DFT results

formula; space group; functional; result
LaAg2SnGe; I4mm, no. 107; r2SCAN meta-GGA; "interband ε2 (3 eV) 14; interband ε2 (5 eV) 8.8"
AlZr6N4; Cmcm, no. 63; r2SCAN meta-GGA; "interband ε2 (3 eV) 11; interband ε2 (5 eV) 7.4"
CaPtAuAl5; Imm2, no. 44; r2SCAN meta-GGA; "interband ε2 (3 eV) 17; interband ε2 (5 eV) 5.4"
BaZn2; C2/m, no. 12; r2SCAN meta-GGA; "interband ε2 (0.5 eV) 54; interband ε2 (0.75 eV) 48; interband ε2 (1 eV) 34; interband ε2 (1.25 eV) 25; interband ε2 (1.5 eV) 21; interband ε2 (2 eV) 14"
Pr8B7Cl7; P-1, no. 2; r2SCAN meta-GGA; "interband ε2 (3 eV) 7.1; interband ε2 (5 eV) 4.0"
Sc3NiPd2Ga3; P-62m, no. 189; r2SCAN meta-GGA; "interband ε2 (0.5 eV) 30; interband ε2 (0.75 eV) 28; interband ε2 (1 eV) 32; interband ε2 (1.25 eV) 38; interband ε2 (1.5 eV) 22; interband ε2 (2 eV) 24"
Dy5NiPb3; P63/mcm, no. 193; r2SCAN meta-GGA; "interband ε2 (0.5 eV) 52; interband ε2 (0.75 eV) 38; interband ε2 (1 eV) 23; interband ε2 (1.25 eV) 19; interband ε2 (1.5 eV) 19; interband ε2 (2 eV) 16"
Y5AuZn4; P4/mmm, no. 123; r2SCAN meta-GGA; "interband ε2 (3 eV) 12; interband ε2 (5 eV) 4.9"
Ag2Nb3TeSe6; Amm2, no. 38; r2SCAN meta-GGA; "interband ε2 (0.5 eV) 1.9; interband ε2 (0.75 eV) 0.34; interband ε2 (1 eV) 0.50; interband ε2 (1.25 eV) 3.5; interband ε2 (1.5 eV) 9.2; interband ε2 (2 eV) 9.6"
Mg2Pt3Ga2; R-3m; r2SCAN meta-GGA; "interband ε2 (0.5 eV) 26; interband ε2 (0.75 eV) 20; interband ε2 (1 eV) 15; interband ε2 (1.25 eV) 16; interband ε2 (1.5 eV) 34; interband ε2 (2 eV) 22"
Sc2CoP; P21/m, no. 11; r2SCAN meta-GGA; "interband ε2 (3 eV) 9.2; interband ε2 (5 eV) 8.8"
TiRuIr2; P4/mmm, no. 123; r2SCAN meta-GGA; "interband ε2 (0.5 eV) 63; interband ε2 (0.75 eV) 52; interband ε2 (1 eV) 38; interband ε2 (1.25 eV) 41; interband ε2 (1.5 eV) 24; interband ε2 (2 eV) 32"
ZrTaAlC; P-3m1; r2SCAN meta-GGA; "interband ε2 (3 eV) 18; interband ε2 (5 eV) 11"
FeZn2Al; I4/mmm, no. 139; r2SCAN meta-GGA; "interband ε2 (0.5 eV) 26; interband ε2 (0.75 eV) 24; interband ε2 (1 eV) 30; interband ε2 (1.25 eV) 33; interband ε2 (1.5 eV) 28; interband ε2 (2 eV) 26"
Sc3GaTe2; C2/m; r2SCAN meta-GGA; "interband ε2 (3 eV) 11; interband ε2 (5 eV) 8.1"
Y6SnAs2Se3; C2/m, no. 12; r²SCAN+rVV10; "interband ε2 (3 eV) 7.6; interband ε2 (5 eV) 7.6"